First-principles data

* Ge(001)-(2×1) with no spectator adsorbates around the reaction site, reaction BH2* → BH* + H* (decomposition of an adsorbed fragment; the group's H moves to a surface Ge atom that is bonded to its site, and its B atom bonds to a surface Ge atom that is bonded to its site) at neighbouring atoms of two dimers in one row (Ge-BH2 and Ge-H), A = 2.56 nm² per surface cell: r2SCAN+rVV10 (remark: other bonds change too; the surface rearranged as it relaxed) H-Ge distance at the transition state (a bond that the reaction forms) 1.60 Å, B-Ge distance at the transition state (a bond that the reaction forms) 2.12 Å, B-H distance at the transition state (a bond that the reaction breaks) 2.01 Å, lower bound on the transition state's imaginary frequency 571 cm-1